Computed values

trigonal lithium strontium nickel hydride Li2SrNiH8 (P-3m1)
functional: r²SCAN
E_above_hull: 14 meV per atom
E_coh: 2.72 eV atom⁻¹
D_calc: 2.51 g/cc